formula, case, functional, remark, ¹¹⁵In hyperfine tensor average (Axx + Ayy + Azz)/3 [MHz], smallest-magnitude eigenvalue of the In-115 hyperfine matrix [MHz], ¹¹⁵In A-tensor principal value (middle by absolute value) [MHz], largest-magnitude principal value of the ¹¹⁵In hyperfine tensor [MHz]
low-density amorphous InGaZnO₄ (4.75 g/cm³), "In atom (neighbours O at 2.08, 2.13 and 2.15 Å; H at 2.19 Å; nearest metal Zn at 3.00 Å; 1.81 Å from the defect) with the most spin in its sphere at an O vacancy holding one H (charge 0; as H on metal; the missing O was bonded to 1 In, 1 Ga and 1 Zn; nearest metals In at 1.8 Å, Zn at 2.0 Å, Ga at 2.3 Å, In at 3.7 Å and Zn at 4.1 Å)", DFT-r2SCAN, not checked against measurements; a learned potential made the glass; this method's Ga and In couplings were 30 to 70% too small in two measured radicals; the isotropic part lacks core polarization; this form is never the stable one in HSE06, 4393, 4320, 4331, 4527